Formula  Symmetry  Theory  Energy of mixing from Sn3Ge3N8 and Si3Ge3N8 in the P-6 structure [meV/atom]
monoclinic Ge3N8SiSn2  Pm, monoclinic  PBEsol  50.93